At the r2SCAN meta-GGA level, a single Cd ↔ Zn site swap in CdZnSi2As4 in #82 (charge: 0) shows a formation energy of a close antisite pair of -0.05 eV.